Simulation summary

Crystal & Symmetry & Case & Functional & Remark & Result \\
\hline
In2Ga3Sb5 & R3m & - & PET-MAD-S 1.6 (machine-learned potential) & - & lowest ω_opt(Γ) (< 0 if imaginary) 28.48 cm-1 \\
FeP2 & Pnnm, #58 & lattice fixed to that of FeAs2 & DFT (r2SCAN) & - & lowest ω_opt(Γ) (< 0 if imaginary) 161.7 cm-1 \\
AlNbO4 & P-4m2, #115 & - & SevenNet-0 (machine-learned potential) & - & lowest ω_opt(Γ) (< 0 if imaginary) -91.42 cm-1 \\
Bi2O2Se & I4/mmm, #139 & - & PBE+D3(BJ) & - & lowest ω_opt(Γ) (< 0 if imaginary) 54.12 cm-1 \\
ZrHfN2 & P4/mmm & - & DFT-PBE & - & lowest ω_opt(Γ) (< 0 if imaginary) 172.2 cm-1 \\
S2Zr & P42/nmc, #137 & - & DFT-PBE & - & lowest ω_opt(Γ) (< 0 if imaginary) -63.78 cm-1 \\
CNNbTa & P3m1, #156 & biaxially strained by -3.6% in the (10-10) plane & PET-MAD-S 1.6 (machine-learned potential) & - & lowest ω_opt(Γ) (< 0 if imaginary) 103.6 cm-1 \\
HfS2 & - & 2D sheet & MS2 & - & lowest ω_opt(Γ) (< 0 if imaginary) 157.4 cm-1 \\
CdHgSe2 & P-4m2, #115 & biaxially strained by -4.5% in the (001) plane & Stillinger-Weber (force field) & - & lowest ω_opt(Γ) (< 0 if imaginary) 82.12 cm-1 \\
C40 MoSi2 & - & - & DFT-PBEsol & - & lowest ω_opt(Γ) (< 0 if imaginary) 192.7 cm-1 \\
AlGa3N4 & Cmmm, #65 & - & PET-MAD-S 1.6 (machine-learned potential) & - & lowest ω_opt(Γ) (< 0 if imaginary) 156.2 cm-1 \\
InS & R3m, #160 & - & PBE+D3(BJ) & - & lowest ω_opt(Γ) (< 0 if imaginary) 45.71 cm-1 \\
Si3Ge2Sn & P3m1 & +1.2% biaxial strain in the (0001) plane & DFT-PBEsol & - & lowest ω_opt(Γ) (< 0 if imaginary) 52.40 cm-1 \\
CuAu-I ordered InGaAs2 & P-4m2 & at 3 GPa & PET-MAD-S 1.6 (machine-learned potential) & - & lowest ω_opt(Γ) (< 0 if imaginary) 61.33 cm-1 \\
AlGaN3Sc & Imm2, #44 & biaxially strained by +1% in the (001) plane & DFT-PBE & - & lowest ω_opt(Γ) (< 0 if imaginary) 26.70 cm-1; ε∞ (isotropic average) 8.128; n∞ (orientational average) 2.851 \\
Ag3Mn & Cmmm, #65 & - & PET-OMat-S (machine-learned potential) & not the ground state & lowest ω_opt(Γ) (< 0 if imaginary) 57.20 cm-1 \\
zincblende CdSe & - & biaxially strained by +2% in the (001) plane & MACE-MPA-0 (machine-learned potential) & - & lowest ω_opt(Γ) (< 0 if imaginary) 139.7 cm-1 \\
Cd3Pd & Pm-3m, #221 & - & PET-OMAD-S (machine-learned potential) & - & lowest ω_opt(Γ) (< 0 if imaginary) 106.7 cm-1 \\
Al2AsP & P-4m2, #115 & - & MS2 & - & lowest ω_opt(Γ) (< 0 if imaginary) 128.4 cm-1 \\
Al2CS & R3m, #160 & [11-20] axis strained uniaxially by +2% & DFT-PBE & - & lowest ω_opt(Γ) (< 0 if imaginary) 146.8 cm-1 \\
SnGe & F-43m & +3% biaxial strain in the (001) plane, other dimensions held & DFT (LDA) & - & lowest ω_opt(Γ) (< 0 if imaginary) 220.1 cm-1 \\
H2CdSnO4 & Pm & - & MACE-MPA-0 (machine-learned potential) & - & lowest ω_opt(Γ) (< 0 if imaginary) 99.50 cm-1 \\
O4SiTi & F-43m, #216 & - & AM05 & - & lowest ω_opt(Γ) (< 0 if imaginary) 22.19 cm-1; ε∞ (isotropic average) 2.598; n∞ (orientational average) 1.612; extraordinary minus ordinary refractive index 0.000 \\
Al2LuO6Y & I-42m, #121 & - & DFT-PBE & - & lowest ω_opt(Γ) (< 0 if imaginary) -194.1 cm-1 \\